Computed values

ωB97X-D3(BJ) predicts that the gas-phase reaction of MoF6 with CH3C(O)OH to form Mo(CH3C(O)O)F5 by proton transfer and HF elimination has a ΔS‡ (298 K, 1 bar, singlet path, vs. separated reactants) of -163.7 J/(mol K) and a ZPE contribution to ΔH‡ relative to the separated reactants on the singlet surface of 1.7 kJ mol⁻¹.

ωB97X-D3(BJ) predicts that the gas-phase abstraction MoHCp(CO)3 + Cl → MoCp(CO)3 + HCl has a molar activation entropy from infinitely separated reactants along the doublet reaction path at 1 bar and 298 K of -106.6 J/(mol K) and a ZPVE term in the enthalpy barrier for the doublet channel with respect to infinitely separated reactants of -5.3 kJ mol⁻¹.

ωB97X-D3(BJ) gives the gas-phase oxidative addition RhCl3 + Cl2 → RhCl5 (remark: a ground state's spin is unsure; spin-contaminated) a ΔS‡ (298 K, 1 bar, singlet path, vs. separated reactants) of -134.7 J/(mol K) and a ZPE contribution to ΔH‡ relative to the separated reactants on the singlet surface of 0.8 kJ mol⁻¹.

ωB97X-D3(BJ) predicts that the gas-phase ligand exchange Ta(N(CH3)2)5 + Si2H6 → TaH(N(CH3)2)4 + CH3N(CH3)SiH2SiH3 has a ΔS‡ (298 K, 1 bar, singlet path, vs. separated reactants) of -190.9 J/(mol K) and a ZPE contribution to ΔH‡ relative to the separated reactants on the singlet surface of 13.8 kJ mol⁻¹.

ωB97X-D3(BJ) predicts that the gas-phase reaction of VCl4 with (CH3)3CNH2 to form V((CH3)3CNH)Cl3 by proton transfer and HCl elimination has a molar activation entropy from infinitely separated reactants along the doublet reaction path at 1 bar and 298 K of -167.6 J/(mol K) and a ZPVE term in the enthalpy barrier for the doublet channel with respect to infinitely separated reactants of -11.0 kJ mol⁻¹.

ωB97X-D3(BJ) gives Al(CH3)2Cl + CH3CH2OH → Al(CH3CH2O)(CH3)Cl + CH4 (gas-phase protonolysis) a ΔS‡ (298 K, 1 bar, singlet path, vs. separated reactants) of -177.8 J/(mol K) and a ZPE contribution to ΔH‡ relative to the separated reactants on the singlet surface of -3.0 kJ mol⁻¹.

ωB97X-D3(BJ) predicts that the gas-phase ligand exchange SiH(CH2CH3)2(CH3) + Zn(C2H5)2 → SiH(CH2CH3)3 + Zn(C2H5)(CH3) has a ΔS‡ (298 K, 1 bar, singlet path, vs. separated reactants) of -214.8 J/(mol K) and a ZPE contribution to ΔH‡ relative to the separated reactants on the singlet surface of 3.7 kJ mol⁻¹.

ωB97X-D3(BJ) gives Ta(CH3O)2(NH2)3 + NH3 → Ta(CH3O)(NH2)4 + CH3OH (gas-phase protonolysis) a ΔS‡ (298 K, 1 bar, singlet path, vs. separated reactants) of -174.1 J/(mol K) and a ZPE contribution to ΔH‡ relative to the separated reactants on the singlet surface of 3.4 kJ mol⁻¹.

ωB97X-D3(BJ) (ωB97X-V for some structures) gives gas-phase silyl group transfer between MoF5 and SiHCl3 producing Mo(SiCl3)F4 and HF a molar activation entropy from infinitely separated reactants along the doublet reaction path at 1 bar and 298 K of -176.7 J/(mol K) and a ZPVE term in the enthalpy barrier for the doublet channel with respect to infinitely separated reactants of -3.5 kJ mol⁻¹.

ωB97X-D3(BJ) predicts that the gas-phase abstraction Ru(cymene)(chd) + CH3 → Ru(cyclo[CH2CHCHCHCHCH])(cymene) + CH4 (chd: 1,3-cyclohexadiene, cymene: p-cymene) has a molar activation entropy from infinitely separated reactants along the doublet reaction path at 1 bar and 298 K of -145.0 J/(mol K) and a ZPVE term in the enthalpy barrier for the doublet channel with respect to infinitely separated reactants of -2.9 kJ mol⁻¹.

ωB97X-D3(BJ) predicts that the gas-phase abstraction Pt(CH3)3Cp + CH3 → Pt(CH2)(CH3)2Cp + CH4 has a molar activation entropy from infinitely separated reactants along the doublet reaction path at 1 bar and 298 K of -138.8 J/(mol K) and a ZPVE term in the enthalpy barrier for the doublet channel with respect to infinitely separated reactants of -2.5 kJ mol⁻¹.